We ran LAK on LiLaSn2 [Cmcm, no. 63] (r2SCAN cell and atomic positions, with b > a > c) and found that its product ρλ of resistivity and mean free path (constant mean free path, along a) is 24.3 ×10⁻¹⁶ Ω m², its product ρλ of resistivity and mean free path (constant mean free path, along b) is 74.9 ×10⁻¹⁶ Ω m², its product ρλ of resistivity and mean free path (constant mean free path, along c) is 26.2 ×10⁻¹⁶ Ω m² and its product ρλ of resistivity and mean free path (constant mean free path, from the conductivity's mean over directions) is 32.4 ×10⁻¹⁶ Ω m².
We ran HSE on TaRhSi [Pnma, no. 62] (r2SCAN-relaxed structure, b < a < c) and found that its product ρλ of resistivity and mean free path (constant mean free path, along a) is 71.1 ×10⁻¹⁶ Ω m², its product ρλ of resistivity and mean free path (constant mean free path, along b) is 44.6 ×10⁻¹⁶ Ω m², its product ρλ of resistivity and mean free path (constant mean free path, along c) is 64.4 ×10⁻¹⁶ Ω m² and its product ρλ of resistivity and mean free path (constant mean free path, from the conductivity's mean over directions) is 57.7 ×10⁻¹⁶ Ω m².
We ran r²SCAN on V2B3 [Cmcm] (remark: not checked against measurements) and found that its product ρλ of resistivity and mean free path (constant mean free path, along a) is 10.3 ×10⁻¹⁶ Ω m², its product ρλ of resistivity and mean free path (constant mean free path, along b) is 13.0 ×10⁻¹⁶ Ω m², its product ρλ of resistivity and mean free path (constant mean free path, along c) is 8.15 ×10⁻¹⁶ Ω m² and its product ρλ of resistivity and mean free path (constant mean free path, averaged over directions) is 10.1 ×10⁻¹⁶ Ω m².
We ran LAK on CaCu [P21/m, no. 11] (r2SCAN-relaxed structure, b < a < c) and found that its product ρλ of resistivity and mean free path (constant mean free path, from the conductivity's mean over directions) is 18.2 ×10⁻¹⁶ Ω m².